First-principles data

crystal	space group	method	calculated bandgap energy [eV]
Cl2Pd3SSe3	Cm, No. 8	r²SCAN+rVV10	0.4
CaO4SrV	P4/nmm, No. 129	r²SCAN+U	0.8
NiSb3	Im-3	HSE06	0.0
NaSi2As2	C2/m	r2SCAN	1.1
Fe2V2O5F3	Pm	r²SCAN+U	0.7
C3Y4	I-43d, No. 220	r²SCAN+rVV10	0.7
CuF6Mn	I4/mmm, No. 139	r2SCAN	0.3
Hf2LiN4Sc	I-4m2, No. 119	r2SCAN	0.0